Simulation summary

Task: estimate the r2SCAN result for CFeNi₂Sc (No. 123).
Answer: 3d-projected electron count per Sc site in the occupied bands 1.9, Sc 3d-band center vs. E_F (occupied states) -2.48 eV, 3d-projected electron count per Fe site in the occupied bands 6.7, Fe 3d-band center vs. E_F (occupied states) -2.29 eV, 3d-projected electron count per Ni site in the occupied bands 8.8 and Ni 3d-band center vs. E_F (occupied states) -2.25 eV

Task: estimate the r2SCAN result for BiO₆RbTi₂ (No. 15).
Answer: 3d-projected electron count per Ti site in the occupied bands 2.1, centre of gravity of the occupied Ti 3d states with respect to the top of the valence band -2.50 eV, 2p-projected electron count per O site in the occupied bands 4.9 and centre of gravity of the occupied O 2p states with respect to the top of the valence band -1.85 eV